First-principles data

Compound, Symmetry, Case, Theory, Mean nearest-neighbour (NN) spacing [Å], Film thickness measured between the outermost atomic centers [Å], Minimum nearest-neighbour distance [Å]
(100)-oriented Cs3Rb2I5 surface, C2/m, 7.6 Å film, HSE, 3.584, 6.030, 3.462
(100)-oriented CaNi2Ga2 surface, P4/nmm, 8.2 Å film, r²SCAN, 2.446, 6.336, 2.284